Cr₃V₂ in #139 ((110) biaxial strain, ε = +0.5%) was studied in r²SCAN (remark: without LO-TO splitting), where its ω_max(Γ) equals 341 cm-1.
ZrSSe in #11 ((100) biaxial strain, ε = -1.5%) was studied in PET-OMAD-S+D3(BJ) (machine-learned potential) (remark: without LO-TO splitting), where its ω_max(Γ) equals 332 cm-1.
Within MACE-MPA-0 (machine-learned potential), Fe2AlSi in P4/mmm (-3.6% biaxial strain in the (100) plane, other dimensions held) (remark: without LO-TO splitting) is found to have an ω_max(Γ) of 457 cm-1.
Within HSE, Bi₄AgAu in #123 (remark: without LO-TO splitting) is found to have an ω_max(Γ) of 100 cm-1.
InSr₃O in #221 ((001) biaxial strain, ε = -1%) was studied in SevenNet-l3i5 (machine-learned potential) (remark: without LO-TO splitting), where its ω_max(Γ) equals 242 cm-1.
Cs2KLa3Te6 in C2/m was studied in r²SCAN (remark: without LO-TO splitting), where its ω_max(Γ) equals 142 cm-1.
Within PBEsol+D3(BJ), CaAgCsH₄ in #107 (remark: without LO-TO splitting) is found to have an ω_max(Γ) of 1511 cm-1.
Within GGA-PBEsol, Zr₂NbSiC₄ in #156 (remark: without LO-TO splitting) is found to have an ω_max(Γ) of 732 cm-1.